[DFT (LDA)] D022 NbAl3 [I4/mmm], -2.4% biaxial strain in the (110) plane, other dimensions held: computed band gap = 0.00 eV; vs experiment: unstrained NbAl3 (tI8 (Al3Ti type), I4/mmm): band gap = 0 eV (a metal, no gap)
[HSEsol] BaAu2BAs [I4mm], same cell size and shape as BaIr2BAs: DOS within ~0.2 eV of EF = 0.409 states/eV per atom
[DFT-HSE06] Ag2CdVTe4 [I-42m], uniaxial [001] strain of -1.5%, laterally clamped: magnetic moment = 0.13 Bohr magnetons per atom
[DFT-PBEsol] Sc2C3N6 [R-3c]: volume = 13.4 Å^3/atom
[DFT-PBEsol] SrCu2Sn2 [C2/m], under uniaxial strain of +1% in the [001] direction: DOS within ~0.2 eV of EF = 0.388 states/eV per atom, total energy per atom referenced to zero strain = 0.574 meV/atom, uniaxial normal stress (compression negative) = 0.973 GPa
[DFT-PBEsol] Pb2SSe [C2/m], -3% biaxial strain in the (001) plane, other dimensions held: lowest ω_opt(Γ) (< 0 if imaginary) = 50.64 cm-1
[HLE16] AuSbO4 [C2/c] (remark: doubtful): hole effective mass (harmonic mean over directions) = 5.707 m_e
[DFT-r2SCAN] Ag2B2SeTe3 [C2], +1.5% biaxial strain in the (001) plane: cell length a = 11.57 Å, unit-cell parameter b = 6.245 Å, cell parameter along the c axis = 5.905 Å, ρ_calc = 6.249 g/cc, mean NN distance = 2.329 Å, minimum distance from B to its nearest neighbors = 2.092 Å